First-principles data

Task: estimate the r2SCAN+U result for columbite-type NiV$_2$O$_6$.
Answer: density 4.81 g/cm³ and energy above competing phases 7 meV/atom

Task: estimate the DFT (r2SCAN) result for HfRh3 in Pm-3m.
Answer: density 13.47 g/cm³, energy above competing phases -94 meV/atom, cohesive energy 6.45 eV/atom and states at Fermi level 0.80 per eV per atom

Q: What does r2SCAN+rVV10 give for Sc$_4$GeAs$_2$Te$_4$ in P2/m, No. 10?
A: The density is 5.34 g/cm³, the energy above competing phases is 75 meV/atom, the cohesive energy is 4.57 eV/atom and the states at Fermi level is 0.09 per eV per atom.

Q: What does DFT (r2SCAN) give for Na$_6$Pt$_2$O in Fm$\bar{3}$m, No. 225?
A: The density is 4.93 g/cm³, the energy above competing phases is 222 meV/atom and the cohesive energy is 2.67 eV/atom.

Q: What does r2SCAN+rVV10 give for NaLiCd$_2$Al$_2$F$_{12}$ in P312, No. 149?
A: The density is 4.19 g/cm³ and the cohesive energy is 4.56 eV/atom.

Q: What does DFT (r2SCAN) give for ZrGa$_4$ in Cmmm, No. 65?
A: The density is 7.15 g/cm³, the energy above competing phases is 100 meV/atom, the cohesive energy is 3.73 eV/atom and the states at Fermi level is 0.42 per eV per atom.

Q: What does DFT (PBEsol) give for SrIr$_4$Al$_2$Si$_2$ in P4/mmm, No. 123?
A: The density is 11.47 g/cm³, the energy above competing phases is 35 meV/atom and the states at Fermi level is 0.20 per eV per atom.

Q: What does DFT (r2SCAN) give for Pd$_4$AgHg$_3$ in P4/mmm, No. 123?
A: The density is 13.77 g/cm³, the energy above competing phases is -2 meV/atom and the states at Fermi level is 0.24 per eV per atom.

Task: estimate the r2SCAN+rVV10 result for Rb$_4$Y$_2$CdHfO$_8$ in C2/m, No. 12.
Answer: density 6.03 g/cm³, energy above competing phases 21 meV/atom and cohesive energy 5.36 eV/atom

Q: What does DFT (r2SCAN) give for La$_3$BiSe$_3$ in P2$_1$3, No. 198?
A: The density is 7.02 g/cm³, the energy above competing phases is 33 meV/atom and the cohesive energy is 5.11 eV/atom.

Q: What does DFT (r2SCAN) give for spinel Sn$_3$N$_4$?
A: The density is 7.42 g/cm³, the energy above competing phases is 89 meV/atom and the cohesive energy is 4.05 eV/atom.
Experimentally, it has a density of 7.42 g/cm³ (γ, spinel).

Q: What does DFT (r2SCAN) give for V2GeAs3 in C2/m?
A: The density is 6.87 g/cm³, the energy above competing phases is 127 meV/atom, the cohesive energy is 3.97 eV/atom and the states at Fermi level is 0.32 per eV per atom.

Q: What does DFT (r2SCAN) give for Ca7Al4Ge6 in Cmmm?
A: The density is 3.33 g/cm³, the energy above competing phases is 25 meV/atom, the cohesive energy is 3.68 eV/atom and the states at Fermi level is 0.32 per eV per atom.

Q: What does optB86b-vdW give for Bi$_5$SbO$_8$(NO$_3$)$_4$ in P2, No. 3?
A: The density is 6.63 g/cm³ and the energy above competing phases is 40 meV/atom.

Task: estimate the DFT (r2SCAN) result for hexagonal Y$_2$O$_3$ in P$\bar{3}$m1, No. 164.
Answer: density 5.54 g/cm³ and cohesive energy 7.17 eV/atom
In experiments on Y2O3 (Ia-3), the cohesive energy is 6.92 eV per atom. In experiments on Y2O3 (cubic, Ia-3), the density is 5.03 g/cm³ (X-ray density).

Q: What does r2SCAN+rVV10 give for rutile HfO$_2$ in P4$_2$/mnm, No. 136?
A: The density is 9.34 g/cm³ and the cohesive energy is 7.94 eV/atom.
Experimentally, HfO2 (monoclinic, P21/c) has a cohesive energy of 7.81 eV per atom (atomization enthalpy at 298 K, thermochemical cycle). Experimentally, HfO2 (tetragonal, P42/nmc) has a density of 10010 kg/m³, or 10.01 g/cm³.

Q: What does DFT (r2SCAN) give for SmTa26C27 in Cm?
A: The density is 13.88 g/cm³, the energy above competing phases is 124 meV/atom and the states at Fermi level is 0.28 per eV per atom.

Q: What does DFT (r2SCAN) give for MgTa2N4 in Cmcm?
A: The density is 9.45 g/cm³, the energy above competing phases is 89 meV/atom and the cohesive energy is 6.46 eV/atom.

Task: estimate the r2SCAN+rVV10 result for Ta$_{13}$S$_{27}$ in R3, No. 146.
Answer: density 6.43 g/cm³, energy above competing phases 52 meV/atom, cohesive energy 5.92 eV/atom and states at Fermi level 0.33 per eV per atom

Task: estimate the DFT (r2SCAN) result for HfZrBeGe3Se in P4/nmm.
Answer: density 8.00 g/cm³ and states at Fermi level 0.13 per eV per atom

Task: estimate the r2SCAN+rVV10 result for Cd$_6$Si$_2$As$_5$Cl$_5$ in C2, No. 5.
Answer: density 4.74 g/cm³, energy above competing phases 30 meV/atom and cohesive energy 2.86 eV/atom

Q: What does DFT (r2SCAN) give for Cs$_2$AgPaTe$_4$ in Fddd, No. 70?
A: The density is 4.92 g/cm³, the energy above competing phases is 150 meV/atom and the cohesive energy is 3.36 eV/atom.

Q: What does r2SCAN+rVV10 give for Hg$_9$Zn$_{11}$Se$_{16}$S$_4$ in I$\bar{4}$, No. 82?
A: The density is 6.67 g/cm³, the energy above competing phases is 35 meV/atom and the cohesive energy is 2.58 eV/atom.

Q: What does DFT (r2SCAN) give for Mn$_3$Fe$_9$Sn$_8$ in R$\bar{3}$m, No. 166?
A: The density is 7.91 g/cm³, the energy above competing phases is 63 meV/atom, the cohesive energy is 3.84 eV/atom and the states at Fermi level is 0.50 per eV per atom.